According to r2SCAN meta-GGA, Ta3W2Mo4 [P-3m1] has an elastic modulus c11 of 404 GPa, an elastic modulus c12 of 184 GPa, an elastic modulus c13 of 200 GPa, an elastic modulus c33 of 386 GPa, an elastic modulus c44 of 131 GPa and an elastic modulus c14 of 25.3 GPa.
At the r2SCAN+rVV10 level, Au2AgF12 [P-1] shows an elastic modulus c45 of -2.0 GPa, an elastic modulus c46 of -1.8 GPa and an elastic modulus c56 of -2.5 GPa.
According to r2SCAN meta-GGA, ZrHfN2 [P63/mmc] has an elastic modulus c11 of 529 GPa, an elastic modulus c12 of 132 GPa, an elastic modulus c13 of 138 GPa, an elastic modulus c33 of 493 GPa and an elastic modulus c44 of 183 GPa.
According to r2SCAN meta-GGA, Ni3AlSi [C2/m] has an elastic modulus c46 of 21.9 GPa.
At the r2SCAN meta-GGA level, GaCa5Ge2 [I4/mcm] shows an elastic modulus c11 of 79.3 GPa, an elastic modulus c12 of 24.4 GPa, an elastic modulus c13 of 20.5 GPa, an elastic modulus c33 of 55.5 GPa, an elastic modulus c44 of 21.4 GPa and an elastic modulus c66 of 40.9 GPa.
According to r2SCAN meta-GGA, Al2Zr5C3 [R-3m] has an elastic modulus c11 of 303 GPa, an elastic modulus c12 of 70.9 GPa, an elastic modulus c13 of 69.5 GPa, an elastic modulus c33 of 254 GPa, an elastic modulus c44 of 101 GPa and an elastic modulus c14 of -0.3 GPa.
According to r2SCAN meta-GGA, CrP [Pnma] has an elastic modulus c44 of 68.2 GPa, an elastic modulus c55 of 148 GPa and an elastic modulus c66 of 125 GPa.
According to r2SCAN+rVV10, AgC4N3 (silver tricyanomethanide) [Ima2] has an elastic modulus c44 of 9.5 GPa, an elastic modulus c55 of 0.7 GPa and an elastic modulus c66 of 4.9 GPa.
At the r2SCAN+rVV10 level, C3H5LiO4 [P21/c] shows an elastic modulus c11 of 40.8 GPa, an elastic modulus c12 of 13.8 GPa, an elastic modulus c13 of 26.1 GPa, an elastic modulus c22 of 34.7 GPa, an elastic modulus c23 of 17.0 GPa and an elastic modulus c33 of 48.0 GPa.
At the r2SCAN meta-GGA level, alpha-stannous fluoride [C2/c] shows an elastic modulus c11 of 28.3 GPa, an elastic modulus c12 of 12.7 GPa, an elastic modulus c13 of 15.7 GPa, an elastic modulus c22 of 21.0 GPa, an elastic modulus c23 of 11.0 GPa and an elastic modulus c33 of 43.0 GPa.
According to r2SCAN meta-GGA, Pd3Ca2Si5 [Ibam] has an elastic modulus c11 of 181 GPa, an elastic modulus c12 of 98.6 GPa, an elastic modulus c13 of 73.0 GPa, an elastic modulus c22 of 153 GPa, an elastic modulus c23 of 94.3 GPa and an elastic modulus c33 of 159 GPa.
At the r2SCAN meta-GGA level, ZrNi5Si [P4/mmm] shows an elastic modulus c11 of 263 GPa, an elastic modulus c12 of 153 GPa, an elastic modulus c13 of 142 GPa, an elastic modulus c33 of 268 GPa, an elastic modulus c44 of 75.2 GPa and an elastic modulus c66 of 76.9 GPa.
At the r2SCAN meta-GGA level, Sc2Ir2Zn [Immm] shows an elastic modulus c11 of 216 GPa, an elastic modulus c12 of 144 GPa, an elastic modulus c13 of 104 GPa, an elastic modulus c22 of 287 GPa, an elastic modulus c23 of 81.5 GPa and an elastic modulus c33 of 211 GPa.
At the r2SCAN meta-GGA level, Ba2RhIrSn4 [Amm2] shows an elastic modulus c44 of 17.3 GPa, an elastic modulus c55 of 24.5 GPa and an elastic modulus c66 of 56.2 GPa.
At the r2SCAN meta-GGA level, Ga3In2La3O12 [Ia-3d] shows an elastic modulus c11 of 244 GPa, an elastic modulus c12 of 102 GPa and an elastic modulus c44 of 61.5 GPa.
At the r2SCAN+rVV10 level, Ba4Ge2Te5Se3 [P1] shows an elastic modulus c11 of 53.1 GPa, an elastic modulus c12 of 17.7 GPa, an elastic modulus c13 of 16.3 GPa, an elastic modulus c22 of 45.8 GPa, an elastic modulus c23 of 21.0 GPa and an elastic modulus c33 of 50.8 GPa.